DFT results

compound & case & functional & remark & ¹³C Fermi contact term a [MHz] & anisotropic ¹³C HFC A_aniso (A∥ = A_iso + 2A_aniso) [MHz] \\
\hline
4H-CSi & Ni_Si, 4H polytype, charge -2, spin 1, on the hexagonal site of Si, about C3v symmetry, nucleus: C with 3 Si at 1.82 to 1.83 Å and 1 Ni at 2.02 Å, 2.02 Å from the atom with the most spin, mean of 3 alike & r²SCAN on HSE06 geometries & in a test radical the isotropic part was over 25% off the all-electron value & 15.0 & 5.59 \\